{"compound": "Si₂Ge-back-bonded Ge dangling bond near the interface of SiO2 with strain-free Si0.75Ge0.25(001)", "system": "1.4 Å into the Si0.75Ge0.25 from interface 1", "method": "HSE06", "remark": "one site in one model; this method failed its lab check on Si and SiC", "ε(+1/0) − E_VBM, Si0.75Ge0.25 [eV]": 0.16, "ε(0/-1) − E_VBM, Si0.75Ge0.25 [eV]": 0.79}
{"compound": "unsaturated Si bond on an Si atom bonded to one Ge, one O and one Si near the interface of HfO2/SiO2 on Si0.75Ge0.25(001) with the in-plane lattice constant of Si", "system": "0.6 Å into the Si0.75Ge0.25 from interface 1, the upper (001) face of Si0.75Ge0.25 against SiO2", "method": "HSE06", "remark": "one site in one model; one charge is only metastable; this method failed its lab check on Si and SiC", "ε(0/-1) − E_VBM, Si0.75Ge0.25 [eV]": 1.13}